DFT results

We ran LDA on monoclinic Mg2HgZnTe3S in No. 8 (remark: doubtful: it includes the strain energy of another functional's geometry) and found that its enthalpy of mixing ΔH_mix from the I-42m end members Mg2HgZnS4 and Mg2HgZnTe4 is 20.38 meV per atom.